## CrThS3 (space group Pnma), (100) surface, ending in 2 S over Th and S
r2SCAN meta-GGA results
surface energy σ: 0.8 J m-2

## rhombohedral RbDyS2 (space group R-3m), Ba-on-Rb substitution
HSE06 hybrid DFT results
remark: 4f levels left out
(0/+) defect level above the top of the valence band: 3.13 eV
(0/+) defect level below the bottom of the conduction band: 0.06 eV

## tetragonal beryllia (BeO) (space group P42/mnm), S-on-O substitution
HSE06 hybrid DFT results
remark: further charges may be stable
(3+/4+) defect level above the top of the valence band: 0.07 eV
(3+/4+) defect level below the bottom of the conduction band: 9.07 eV
(+/3+) defect level above the top of the valence band: 0.81 eV
(+/3+) defect level below the bottom of the conduction band: 8.32 eV
(0/+) defect level above the top of the valence band: 1.60 eV
(0/+) defect level below the bottom of the conduction band: 7.54 eV

## wurtzite indium(III) phosphide (space group P63mc), Zr-on-In substitution
HSE06 hybrid DFT results
remark: further charges may be stable
(0/+) defect level above the top of the valence band: 1.38 eV
(0/+) defect level below the bottom of the conduction band: 0.10 eV